DFT results

Cu8Sb (I4/mmm), neutral interstitial hydrogen atom, 27-atom cell, Cu-rich | mBEEF (remark: doubtful: it includes the strain energy of another functional's geometry) | defect formation energy: 0.61 eV
MgPt2Zn2Ga2 (R-3m), neutral magnesium-on-gallium antisite defect, 28-atom cell | HSE06 | density of states within about 0.4 eV of the Fermi level: 0.220 states/eV per atom